First-principles data

- ZrHfO4 (Pc), complex of C replacing O and Sr replacing Hf, polar orthorhombic phase, Hf and Zr in alternate (001) planes, charge +1, spin 1/2, on the O site with 2 Hf and 2 Zr at a mean 2.19 Å, about C1 symmetry, nucleus: Zr with 6 O at 2.03 to 2.31 Å and 1 C at 2.28 Å, 2.28 Å from the atom with the most spin: DD-PBE0 on HSE06 geometries (remark: this charge is never the stable one; the isotropic part is numerically unsure by about 3 MHz; the isotropic part lacks core polarization) ⁹¹Zr isotropic hyperfine coupling constant -19.6 MHz
- baddeleyite (ZrO2), complex of Nb replacing Zr and the O self-interstitial, charge -2, spin 1/2, about C1 symmetry, nucleus: Zr with 8 O at 2.08 to 2.52 Å, 3.39 Å from the atom with the most spin: PBEsol on HSE06 geometries (remark: hardly checked against measurements for such a metal; the isotropic part is numerically unsure by about 3 MHz; the isotropic part lacks core polarization) ⁹¹Zr isotropic hyperfine coupling constant -15.6 MHz